{"formula": "PtBi2", "sg": "P31m", "case": "r2SCAN structure", "xc": "LAK + Boltzmann transport with a constant mean free path", "remark": "the same calculation in r2SCAN missed its lab check; without dispersion, so weakly bound layers or chains may lie too far apart", "weak-field ordinary Hall coefficient at 295 K with the magnetic field along the a axis [×10⁻¹⁰ m³/C]": 7.17, "RH (ordinary, B → 0, B ∥ c, T = 295 K, negative if electron-like) [×10⁻¹⁰ m³/C]": 7.71, "295 K ordinary Hall coeff. (low field, avg. over directions, − for electrons, + for holes) [×10⁻¹⁰ m³/C]": 7.35}
{"formula": "Fe(NH₂OH)(OH)(H₂O)₄⁺ (aq)", "case": "octahedral, quintet, ligand bound by 1 amine N, protonated at O on N; ligand, in any protonation state: hydroxylamine", "xc": "ωB97M-V/SMD//B3LYP-D4 with no outer waters", "HOMO energy [eV]": -8.370, "LUMO eigenvalue (state may have diffuse character) [eV]": 0.483, "continuum solvation energy [kJ mol⁻¹]": -353.7, "dipole moment μ about the centre of mass [D]": 9.49}
{"formula": "Ag at the Σ19 (331)[1-10] symmetric tilt grain boundary in fcc Cu", "case": "substitutional at Cu site, 3.59 solute atoms/nm²", "xc": "LAK + Landauer transport", "remark": "the same calculation in r2SCAN missed its lab check on pure metals' clean boundaries; may not be converged", "RA_doped − RA_clean [fΩ m²]": 0.063, "resistance-area product [fΩ m²]": 0.327, "mean electron reflection probability [%]": 27.4, "area-normalised Landauer conductance, G/A [×10¹⁵ S/m²]": 0.8379}
{"formula": "unsupported (111) nanosheet comprising 5 cationic layers of orthorhombic Pca21-HfO₂", "case": "c as the polar axis, uptake of 4 H₂O per surface in a 45 Å² cell", "xc": "LDA on r2SCAN+rVV10 geometries", "remark": "not checked against measurements; some molecules are loosely bound and turn easily; sensitive to the arrangement of H", "vacuum level offset ΔE_vac (positive polar face minus negative polar face) [eV]": -1.51}
{"formula": "zinc blende InAs", "sg": "F-43m, cubic", "case": "S incorporated on the As sublattice, charge state +1, free-carrier scattering neglected", "xc": "PBEsol (partly with r2SCAN force constants) + T-matrix and Boltzmann transport", "remark": "the same calculation in r2SCAN missed its lab check on dopants that give free carriers; the defect's scattering is probably a little low; the host's gap nearly or wholly closes in this functional", "critical defect density nc for a 10% loss of lattice thermal conductivity (LTC) at room temperature [cm⁻³]": 5.3e+19}
{"formula": "Al(C2H5)3 adsorbed on Al-terminated θ-CuAl2(001) precovered with 1.1 dmap per nm²", "case": "1.83 nm² cell, dmap: 1-dimethylamino-2-propoxide", "xc": "r2SCAN+rVV10//rev-vdW-DF2", "remark": "the same calculation in rev-vdW-DF2 missed its lab check on clean surfaces; it may split as it lands", "adsorption energy ΔE_ads (exothermic negative) [eV]": -1.30}
{"formula": "WSi2", "sg": "I4/mmm", "case": "In migration by the vacancy mechanism, on Si's site, paired with a vacancy of Si", "xc": "PBEsol on r2SCAN geometries", "remark": "not checked against measurements; may not be converged with the cell's size", "solute–vacancy binding energy (positive = attractive) [eV]": 0.22}
{"formula": "InGaZnO₄ (amorphous)", "case": "O atom (bonded to 2 In and 1 Ga; 2.79 Å from the defect) at interstitial H (charge -1; as H on metal; nearest metals In at 1.7 Å, Ga at 1.9 Å, Ga at 2.9 Å, In at 3.4 Å and In at 3.5 Å)", "xc": "HSE06 on r2SCAN geometries", "remark": "such values missed their lab check; a learned potential made the glass; usually not the lowest form at this charge", "electric quadrupole coupling constant C_Q of the O-17 nucleus [MHz]": 5.54}
{"formula": "the reaction cyclo[C(CC)CCHCCHCH]* + O* → cyclo[C(CC)CCCCHCH]* + OH* on Ru(10-11)", "xc": "optB88-vdW//rev-vdW-DF2", "remark": "the same calculation in rev-vdW-DF2 missed its lab check", "transition-state energy relative to the separately adsorbed reactants [eV]": 1.64}
{"formula": "monoclinic ZrO₂", "case": "Mo incorporated on the Zr sublattice, charge state +2", "xc": "DFT-r2SCAN", "mean QTAIM charge q(Zr) of 4 atoms 3.5 Å from the centre of the defect [e]": 2.67, "mean QTAIM charge q(Zr) of 2 atoms 3.6 Å from the centre of the defect [e]": 2.67, "q_Bader(O) for one atom 3.7 Å from the defect center [e]": -1.29, "q_Bader(Zr) for one atom 4.0 Å from the defect center [e]": 2.67, "q_Bader(O) for one atom 4.4 Å from the defect center [e]": -1.35}
{"formula": "the aqueous cleavage of the Ge-S bond of GeH2(OH)-SGeH3 (a cluster model of GeS2) by HBr", "case": "3 further explicit waters, etchant at 1 mol/L, its parts already together, direct path with no adduct", "xc": "r2SCAN-D4/SMD//B3LYP-D4", "remark": "this method missed its lab check", "Δ‡G at 25 °C (greatest increase from the reactants or any preceding local minimum) [kJ mol⁻¹]": 66.5, "log10(k_Eyring/s⁻¹) per bond at 25 °C with 1 mol/L pre-associated etchant": 1.1}
{"formula": "O-deficient orthorhombic Pca2_1 Hf₀.₅Zr₀.₅O₂ with uncompensated vacancies on 3.12% of the O sites", "case": "(111) layer biaxially strained by +2%, one Hf₁₆Zr₁₆O₆₂ quasirandom cell, no configurational averaging", "xc": "DFT-r2SCAN", "remark": "not checked against measurements", "a lattice parameter [Å]": 5.311, "lattice parameter b [Å]": 5.099, "lattice constant c [Å]": 5.092}